With r2SCAN+rVV10, we obtain for BaF$_{2}$(111)/cubic CdS(111)A, coincidence cell 2 a separation work of 0.609 J m-2, a d$_{min}$ (film–substrate) of 2.37 Å and an interface dipole Δ of -0.358 eV.
Calculations on P42/mnm MgF2(100) on Fm-3m CeO2(110) with r2SCAN+rVV10 yield a separation work of 0.559 J m-2, a d$_{min}$ (film–substrate) of 1.93 Å and an interface dipole Δ of 1.59 eV.
With r2SCAN+rVV10, we obtain for TiSe$_{2}$(0001)/Pm(0001), coincidence cell 2 a separation work of 2.83 J m-2, a d$_{min}$ (film–substrate) of 2.99 Å and a contact potential V$_{c}$ of 2.30 eV.
With r2SCAN+rVV10, we obtain for CsBr(110)/Na$_{2}$Te(111), coincidence cell 3 a separation work of 0.294 J m-2, a d$_{min}$ (film–substrate) of 2.82 Å and an interface dipole Δ of -0.274 eV.
Calculations on F-43m ZnS(110) on Cmc21 Si2N2O(110) with r2SCAN+rVV10 yield a separation work of 0.764 J m-2, a d$_{min}$ (film–substrate) of 1.95 Å and an interface dipole Δ of -0.782 eV.
With r2SCAN+rVV10, we obtain for NaCl(100)/Sm$_{2}$O$_{2}$Se(01$\bar{1}$1), coincidence cell 2 a separation work of 0.515 J m-2, a d$_{min}$ (film–substrate) of 2.32 Å and an interface dipole Δ of -0.605 eV.
With r2SCAN+rVV10, we obtain for Li$_{3}$N(10$\bar{1}$0)/KPrO$_{2}$(0001), coincidence cell 2 a separation work of 0.203 J m-2, a d$_{min}$ (film–substrate) of 2.94 Å and an interface dipole Δ of 0.847 eV.
With r2SCAN+rVV10, we obtain for ScSb(100)/InN(11$\bar{2}$0) (remark: this method failed a lab check: work of separation) a separation work of 2.42 J m-2.